First-principles data

crystal; space group; case; method; remark; surface energy σ [J/m2]
Lu2IrAg(111) surface; Fm-3m; -; r2SCAN+rVV10; -; 1.54
lanthanum orthovanadate (LaVO4); I41/a; (118)-oriented surface; r2SCAN; perhaps lowered by a distortion; 0.83
ZnIn2SnO6; R3; (10-14) surface; r2SCAN; -; 1.27
ordered Mg0.8Zn0.2O(130) surface; I4/m; -; r2SCAN+rVV10; -; 1.22
alpha-NbPd3(111) surface; -; -; r2SCAN; -; 2.14
1T-molybdenum(IV) sulfide(20-21) surface; -; -; rev-vdW-DF2; perhaps lowered by a distortion; 0.44
AgO; P21/c; (110) surface; r2SCAN; may be polar; 0.88
Th3Pd4(11-20) surface; R-3; -; r2SCAN+rVV10; -; 1.50
Ca2CdP2(001) surface; Cmc21; -; r2SCAN+rVV10; may be polar; 0.97
Hf4ZrC4(1-20) surface; P-1; -; r2SCAN; -; 1.94
Pd5AgP(113) surface; P4/mmm; -; r2SCAN; -; 1.40
Rb2Zn3O4(010) surface; C2/c; -; r2SCAN; -; 0.47
La2SbH3(0001) surface; P-3m1; -; r2SCAN; -; 0.73
HgCdTeSe(01-15) surface; R3m; -; r2SCAN+rVV10; -; 0.42
Sc6VO12; R-3; (31-42) surface; r2SCAN; -; 0.84
Ag2BeGeSe4(103) surface; I-42m; -; r2SCAN+rVV10; -; 0.51
Mg2HgSe3; I-4m2; (001) surface; r2SCAN+rVV10; may be polar; 1.46
YRh2Si(10-13) surface; P63/mmc; -; r2SCAN+rVV10; -; 2.06
SbTeSe; C2/m; (40-1) surface; r2SCAN+D4; -; 0.28
Ba3Pt4As4(013) surface; Immm; -; r2SCAN; -; 0.70
ErIrP; I41md; (110) surface; r2SCAN; -; 1.47
Er3CuGe3(001) surface; C2/m; -; r2SCAN; -; 1.18
Nb2Co3Ge(0001) surface; P63/mmc; -; r2SCAN; -; 2.32
niobium monophosphide (NbP); I41md; (102)-oriented surface; PBEsol; -; 2.65